Calculated properties

compound; symmetry; theory; spectral extent of optical hyperbolicity [eV]; mean imaginary part of the interband dielectric function from 800 to 2500 nm
CaCuRhSr; Amm2; r2SCAN; 0.00; 31
Ge2Ni2Yb; I4/mmm; r2SCAN; 0.00; 33